Calculated properties

At the TM level, VTiHfSi$_2$Ge (Pmmn) shows an electronic DOS in a window of about ±0.4 eV centered on the Fermi energy of 0.660 states/eV per atom.